{"compound": "auricupride (AuCu3)", "system": "zinc-for-gold substitution, 1 in 8", "method": "DFT-r2SCAN", "near-Fermi-level density of states (DOS, window half-width ≈ 0.4 eV) [states/eV per atom]": 0.293}
{"compound": "In2Ga3P3S3", "space_group": "Pm", "system": "neutral sulfur vacancy (2-fold site), 33-atom cell", "method": "DFT-PBEsol", "theoretical largest energy gap near the Fermi level [eV]": 0.848, "theoretical energy gap between occupied and unoccupied states [eV]": 0.848}